Simulation summary

We ran r2SCAN meta-GGA on the Nb₃MoAl₂C₂ (112̄0) surface (P3m1) (6.1 Å film) and found that its work function is 3.56 eV.
We ran DFT (PBEsol) on a (001) film of Zn₃In (about 8 Å thick, with Al for the outermost In) and found that its work function is 4.18 eV.